Computed values

compound  space group  system  theory  result
trigonal scandium gallium aluminum nitride (ScGaAlN₃)  P3m1, trigonal  -  MACE-MPA-0+D3(BJ) (machine-learned potential)  elastic tensor component C44 106.6 GPa; isotropic Poisson ratio (VRH) 0.278; polycrystalline longitudinal elastic wave velocity vl 8.747 km s⁻¹; transverse elastic wave velocity in the polycrystal 4.851 km s⁻¹; ΘD (elastic) 754.4 K
hexagonal yttrium bromide  P6₃/m, hexagonal  on the lattice of CeBr3  DFT (r2SCAN)  elastic tensor component C44 20.50 GPa
tetragonal silver copper aluminum sulfide (AgCuAl₂S₄)  I-42m, tetragonal  -  PET-MAD-S 1.6 (machine-learned potential)  elastic tensor component C44 33.51 GPa; isotropic Poisson ratio (VRH) 0.342; polycrystalline longitudinal elastic wave velocity vl 5.465 km s⁻¹; transverse elastic wave velocity in the polycrystal 2.679 km s⁻¹; ΘD (elastic) 331.5 K
tetragonal Ta₅Fe intermetallic  P4/mmm, tetragonal  -  EAM (force field)  elastic tensor component C44 77.01 GPa; isotropic Poisson ratio (VRH) 0.345; polycrystalline longitudinal elastic wave velocity vl 3.977 km s⁻¹; transverse elastic wave velocity in the polycrystal 1.933 km s⁻¹; ΘD (elastic) 253.2 K
rhombohedral niobium vanadium ruthenium silicide (NbVRu₃Si₂)  R3m, rhombohedral  -  PET-OMAD-S (machine-learned potential)  elastic tensor component C44 91.13 GPa; isotropic Poisson ratio (VRH) 0.311; polycrystalline longitudinal elastic wave velocity vl 6.570 km s⁻¹; transverse elastic wave velocity in the polycrystal 3.441 km s⁻¹; ΘD (elastic) 472.1 K
tetragonal Mg₃WPd₁₂ intermetallic  P4/mmm, tetragonal  -  EAM (force field)  elastic tensor component C44 49.71 GPa; isotropic Poisson ratio (VRH) 0.392; polycrystalline longitudinal elastic wave velocity vl 4.132 km s⁻¹; transverse elastic wave velocity in the polycrystal 1.739 km s⁻¹; ΘD (elastic) 232.1 K
tetragonal PbMg₄P₂As₂  P4/mmm, tetragonal  -  PET-OMat-S (machine-learned potential)  elastic tensor component C44 4.09 GPa; isotropic Poisson ratio (VRH) 0.326
tetragonal hafnium molybdenum carbide (Hf₃MoC₄)  I4/mmm, tetragonal  -  PET-MAD-S 1.6 (machine-learned potential)  elastic tensor component C44 115.5 GPa; isotropic Poisson ratio (VRH) 0.246; polycrystalline longitudinal elastic wave velocity vl 6.118 km s⁻¹; transverse elastic wave velocity in the polycrystal 3.550 km s⁻¹; ΘD (elastic) 515.6 K
Co6HfGe4  P-6m2  -  PET-OMat-S (machine-learned potential)  elastic tensor component C44 102.1 GPa; isotropic Poisson ratio (VRH) 0.301; polycrystalline longitudinal elastic wave velocity vl 5.517 km s⁻¹; transverse elastic wave velocity in the polycrystal 2.945 km s⁻¹; ΘD (elastic) 416.8 K
Fe3Se4  P63/m  -  PET-OMat-S (machine-learned potential)  elastic tensor component C44 31.67 GPa; isotropic Poisson ratio (VRH) 0.191; polycrystalline longitudinal elastic wave velocity vl 3.486 km s⁻¹; transverse elastic wave velocity in the polycrystal 2.154 km s⁻¹; ΘD (elastic) 267.4 K
rhombohedral indium gallium aluminum antimonide (InGaAl₃Sb₅)  R3m, rhombohedral  R3m order with 21% unlike pairs  PET-MAD-S 1.6 (machine-learned potential)  elastic tensor component C44 21.87 GPa; ω_max(Γ) of the simulation cell 320.7 cm⁻¹; E_rel (reference: R3m ordering, 14% unlike pairs) -0.352 meV/atom; isotropic Poisson ratio (VRH) 0.279; empirically estimated Vickers hardness 3.780 GPa; polycrystalline longitudinal elastic wave velocity vl 4.141 km s⁻¹
tetragonal Zr₂Mn₂CSi₂  I4/mmm, tetragonal  -  PET-OMat-S (machine-learned potential)  elastic tensor component C44 77.08 GPa; isotropic Poisson ratio (VRH) 0.249; polycrystalline longitudinal elastic wave velocity vl 6.776 km s⁻¹; transverse elastic wave velocity in the polycrystal 3.918 km s⁻¹; ΘD (elastic) 536.8 K